Q: What does r²SCAN+U give for triclinic Ni8CrGe7Te8O48 [#1]?
A: The site magnetic moment (max.) is 2.45 μB, the net magnetization is 0.00 T and the E(lowest non-FM order) − E(FM) is -5 meV per magnetic atom.

Q: What does the study of adsorption in BEEF-vdW (on RPBE's structures) give for the (0001) surface of D024 HfPd3 [P63/mmc]?
A: The BEEF-vdW ensemble spread of the H* binding energy is 0.12 eV, the BEEF-vdW uncertainty in the adsorption energy of CO is 0.12 eV and the BEEF-vdW ensemble spread of the difference between the H* and CO* binding energies is 0.12 eV.

Q: What does DFT (r2SCAN) give for the (010) surface of Al3F11 [C2/c]?
A: The specific surface energy is 0.56 J/m^2.

Task: estimate the DFT (r2SCAN) result for hexagonal Ba2Ge5Si3O18 [#174].
Answer: ΔE_f -2.46 eV per atom

Q: What does hybrid DFT (HSE06) give for trigonal CuSiAsS [#156]?
A: The total magnetic moment per atom is 0.00 μB per atom.

Task: estimate the HSE06+D3 result for SnS2 [R-3m].
Answer: volume per atom 21.8 Å³ per atom

Q: What does DFT (r2SCAN) give for tetragonal TiAuGa2 [#123]?
A: The volume per atom is 15.9 Å³ per atom.

Q: What does DFT (r2SCAN) give for hexagonal YBe2 [#191]?
A: The bulk modulus K is 77 GPa.

Q: What does DFT (r2SCAN) give for triclinic Pb5HfSi4O15 [#1]?
A: The volume per atom is 16.4 Å³ per atom.

Q: What does DFT (r2SCAN) give for monoclinic LaAc2GaN3 [#4]?
A: The D_calc is 8.35 g/cm^3, the energy relative to the most stable decomposition products is 17 meV atom⁻¹, the cohesive energy is 5.27 eV per atom and the electronic density of states at the Fermi level N(E_F) is 0.06 per eV per atom.

Task: estimate the DFT (r2SCAN) result for monoclinic Ta12S7 [#13].
Answer: volume per atom 18.1 Å³ per atom

Q: What does DFT (r2SCAN) give for orthorhombic Ti2Ge3Si [#51]?
A: The D_calc is 6.05 g/cm^3, the energy relative to the most stable decomposition products is 53 meV atom⁻¹, the cohesive energy is 4.70 eV per atom and the electronic density of states at the Fermi level N(E_F) is 0.25 per eV per atom.

Q: What does r²SCAN+rVV10 give for orthorhombic RhCuGa2 [#67]?
A: The D_calc is 9.57 g/cm^3, the energy relative to the most stable decomposition products is -24 meV atom⁻¹, the cohesive energy is 4.49 eV per atom and the electronic density of states at the Fermi level N(E_F) is 0.11 per eV per atom.

Q: What does DFT (r2SCAN) give for C-type praseodymium(III) oxide (remark: 4f moments left out)?
A: The total magnetic moment per atom is 0.00 μB per atom.

Task: estimate the r²SCAN+U result for rhombohedral Ba4Cu3O6(SeO3) [#160].
Answer: volume per atom 15.2 Å³ per atom

Q: What does DFT (r2SCAN) give for orthorhombic Bi2MgO6 (magnesium bismuthate) [#60]?
A: The shear modulus G is 66 GPa and the E is 170 GPa.